Simulation summary

r²SCAN gives the 13 O atoms (those within 4 Å of the defect) at an O vacancy (charge 0; the missing O was bonded to 4 In; nearest metals In at 1.7 Å, In at 2.2 Å, In at 2.4 Å, In at 2.8 Å and In at 3.3 Å) in amorphous indium gallium oxide with an atomic In:Ga ratio of 3:1 (remark: not checked against measurements; a learned potential made the glass; it may ionize in a larger cell) a mean initial-state O 1s core-level shift (CLS) in binding energy vs. the same atoms without the defect of 0.07 eV.
r²SCAN predicts that the 17 O atoms (those within 4 Å of the defect) at an O vacancy holding two H (charge 0; as two H on metals; the missing O was bonded to 1 In and 2 Ga; nearest metals Ga at 2.0 Å, Ga at 2.1 Å, In at 2.4 Å, In at 2.9 Å and Ga at 3.6 Å) in amorphous indium gallium oxide with an atomic In:Ga ratio of 2:1 (remark: not checked against measurements; a learned potential made the glass) has a mean initial-state O 1s core-level shift (CLS) in binding energy vs. the same atoms without the defect of -0.01 eV.
r²SCAN gives the 10 O atoms (those within 4 Å of the defect) at an O vacancy (charge +2; the missing O was bonded to 1 In, 1 Ga and 2 Zn; nearest metals Ga at 1.9 Å, Zn at 2.3 Å, Zn at 2.3 Å, In at 2.8 Å and Zn at 3.4 Å) in amorphous oxide with a metal composition of In:Ga:Zn = 1:3:2 (remark: not checked against measurements; a learned potential made the glass; without the cell's charged background, about 0.2 eV higher per unit of positive charge) a mean initial-state O 1s core-level shift (CLS) in binding energy vs. the same atoms without the defect of 0.12 eV.